DFT results

[r²SCAN+rVV10] Ag3SiSe4 [Pmn2_1]: average atomic basin volume of silver from Bader analysis = 21.0 Å³, average atomic basin volume of silicon from Bader analysis = 8.6 Å³, average atomic basin volume of selenium from Bader analysis = 29.5 Å³
[DFT (r2SCAN)] CuAu6Ga2 [C2/m]: average atomic basin volume of copper from Bader analysis = 11.3 Å³, average atomic basin volume of gold from Bader analysis = 19.1 Å³, average atomic basin volume of gallium from Bader analysis = 11.9 Å³
[r²SCAN+rVV10] Ta2O5 [C2/m]: average atomic basin volume of tantalum from Bader analysis = 9.3 Å³, average atomic basin volume of oxygen from Bader analysis = 15.1 Å³
[r²SCAN+rVV10] K2Ag2PuSe4 [C2/m]: average atomic basin volume of potassium from Bader analysis = 21.3 Å³, average atomic basin volume of silver from Bader analysis = 20.0 Å³, average atomic basin volume of plutonium from Bader analysis = 20.0 Å³, average atomic basin volume of selenium from Bader analysis = 33.5 Å³
[r²SCAN+rVV10] K2BiAlTe4 [I-42m]: average atomic basin volume of potassium from Bader analysis = 22.0 Å³, average atomic basin volume of bismuth from Bader analysis = 30.6 Å³, average atomic basin volume of aluminum from Bader analysis = 8.6 Å³, average atomic basin volume of tellurium from Bader analysis = 48.1 Å³
[DFT (r2SCAN)] SrLaPd2In4 [Amm2]: average atomic basin volume of strontium from Bader analysis = 19.3 Å³, average atomic basin volume of lanthanum from Bader analysis = 24.1 Å³, average atomic basin volume of palladium from Bader analysis = 24.0 Å³, average atomic basin volume of indium from Bader analysis = 25.6 Å³
[r²SCAN+rVV10] V2S9 [C2/c]: average atomic basin volume of vanadium from Bader analysis = 8.5 Å³, average atomic basin volume of sulfur from Bader analysis = 23.6 Å³
[r²SCAN+rVV10] NH4PbI3 [Pnma]: average atomic basin volume of nitrogen from Bader analysis = 16.6 Å³, average atomic basin volume of hydrogen from Bader analysis = 3.5 Å³, average atomic basin volume of lead from Bader analysis = 26.8 Å³, average atomic basin volume of iodine from Bader analysis = 50.9 Å³